copper molybdate (CuMoO4) (space group No. 109)
functional: r2SCAN+U
largest local moment: 0.74 μB
saturation magnetisation μ_0M_s: 0.00 T
lowest energy among non-FM spin configurations, referenced to FM: -3 meV per magnetic atom

strontium hafnium titanium oxide Sr4HfTiO8 (space group No. 127)
functional: r2SCAN
calculated density: 5.82 g/cc
energy above the convex hull of competing phases: 16 meV atom⁻¹
cohesive energy: 6.31 eV/atom

zirconium vanadium chromium arsenide Zr4V3CrAs4 (space group No. 6), (101) slab
functional: PBEsol
surface formation energy: 1.99 J/m2

copper nickel oxide Cu3NiO4 (space group No. 2)
functional: r2SCAN+U
largest local moment: 1.66 μB
saturation magnetisation μ_0M_s: 0.05 T

niobium beryllium boride Nb2BeB2 (space group No. 127)
functional: r2SCAN
ΔH_f: -0.54 eV/atom

titanium silicide TiSi3 (space group No. 74)
functional: r2SCAN
atomic volume: 15.6 Å³ per atom

Ca2NbMoO6 (space group P21/c)
functional: HSE06
ΔH_f: -2.73 eV/atom

HfAlC (space group P3)
functional: r2SCAN
atomic volume: 14.0 Å³ per atom

Co3Ga (space group P4/mmm), (101) surface
functional: r2SCAN
E_vac − E_F: 4.29 eV

Al2HfSe5 (space group P3m1)
functional: r2SCAN+rVV10
calculated smallest valence-to-conduction band separation at the same k-point: 1.55 eV

cobalt tin silicide CoSnSi2 (space group No. 164)
functional: r2SCAN
ΔH_f: -0.03 eV/atom

calcium zirconium sulfide Ca2ZrS4 (space group No. 65)
functional: diffusion Monte Carlo on cohesion (with LDA's fixed nodes)
E_coh (DMC): 5.13 eV/atom

hafnium molybdenum oxide HfMo3O6 (space group No. 148)
functional: r2SCAN
atomic volume: 13.3 Å³ per atom

Cu2RuO5 (space group P2/m)
functional: r2SCAN
calculated density: 6.34 g/cc
energy above the convex hull of competing phases: 34 meV atom⁻¹
cohesive energy: 4.36 eV/atom
total density of states (TDOS) at E_F: 0.19 per eV per atom

alpha-silver orthovanadate
functional: r2SCAN
high-frequency dielectric constant ε_∞ (r2SCAN): 5.75

barium strontium scandium oxide Ba2SrSc2O6 (space group No. 139)
functional: r2SCAN
atomic volume: 16.0 Å³ per atom